DFT results

Compound  Case  Method  Remark  E$_{FS}$ − E$_{IS}$ [eV]
Ga DB backed by three N atoms near the interface of SiO$_{2}$ with the polar faces of GaN  0.7 Å into the GaN from interface 1, the Ga face, (0001), of GaN against SiO2, total charge 0, reaction: among the atoms of Ga-F + H2O, a step that breaks Ga-F, Ga-O and Ga-O and forms Ga-O, Ga-O and Ga-F  HISS  one path at one site in one model; not checked against measurements  -1.50